1. LaMoN3 [R3c]: HSE06 hybrid DFT theoretical band-gap energy 1.98 eV
2. NaCdSb (sodium cadmium antimonide) [Pnma, No. 62]: r²SCAN+rVV10 atomic volume 26.4 Å3/atom